First-principles data

When Sc₂HfAlN (P4/mmm) is calculated with r²SCAN, the absolute value of the nuclear quadrupole coupling constant of hafnium is 3810 MHz, the highest zero-field quadrupole resonance frequency of the Hf nuclei is 816 MHz, the principal component of the electric field gradient at the aluminum site is -0.05 ×10²¹ V/m², the asymmetry parameter of the electric field gradient at Al is 0.00, the absolute value of the nuclear quadrupole coupling constant of aluminum is 0.189 MHz and the highest zero-field quadrupole resonance frequency of the Al nuclei is 0.057 MHz.
When CaNi(SO4)2 (C2/m) is calculated with r²SCAN+U, the absolute value of the nuclear quadrupole coupling constant of nickel is 11.6 MHz, the highest zero-field quadrupole resonance frequency of the Ni nuclei is 5.81 MHz, the principal component of the electric field gradient at the sulfur site is 0.81 ×10²¹ V/m², the asymmetry parameter of the electric field gradient at S is 1, the absolute value of the nuclear quadrupole coupling constant of sulfur is 1.36 MHz and the highest zero-field quadrupole resonance frequency of the S nuclei is 0.787 MHz.
When CaMgGe2O6 (C2/c) is calculated with r²SCAN, the absolute value of the nuclear quadrupole coupling constant of magnesium is 0.788 MHz, the highest zero-field quadrupole resonance frequency of the Mg nuclei is 0.220 MHz, the principal component of the electric field gradient at the germanium site is -11.8 ×10²¹ V/m², the asymmetry parameter of the electric field gradient at Ge is 0.58, the absolute value of the nuclear quadrupole coupling constant of germanium is 56.0 MHz and the highest zero-field quadrupole resonance frequency of the Ge nuclei is 9.08 MHz.
We ran r²SCAN on ScMgTl₂ (P4/mmm) and found that its absolute value of the nuclear quadrupole coupling constant of magnesium is 3.43 MHz, its highest zero-field quadrupole resonance frequency of the Mg nuclei is 1.03 MHz, its principal component of the electric field gradient at the thallium site is -27.2 ×10²¹ V/m² and its asymmetry parameter of the electric field gradient at Tl is 0.99.
We ran r²SCAN on CuReF6 (P-1) and found that its absolute value of the nuclear quadrupole coupling constant of rhenium is 636 MHz and its highest zero-field quadrupole resonance frequency of the Re nuclei is 188 MHz.
When SrCuSn₃ (I4mm) is calculated with r²SCAN, the absolute value of the nuclear quadrupole coupling constant of copper is 6.04 MHz and the highest zero-field quadrupole resonance frequency of the Cu nuclei is 3.02 MHz.
We ran r²SCAN on Ta2Nb2C3 (C2/m) and found that its absolute value of the nuclear quadrupole coupling constant of niobium is 13.7 MHz and its highest zero-field quadrupole resonance frequency of the Nb nuclei is 2.29 MHz.
When Hf₂TaRh (P4/mmm) is calculated with r²SCAN, the absolute value of the nuclear quadrupole coupling constant of tantalum is 2046 MHz, the highest zero-field quadrupole resonance frequency of the Ta nuclei is 438 MHz, the principal component of the electric field gradient at the rhodium site is -5.69 ×10²¹ V/m² and the asymmetry parameter of the electric field gradient at Rh is 0.00.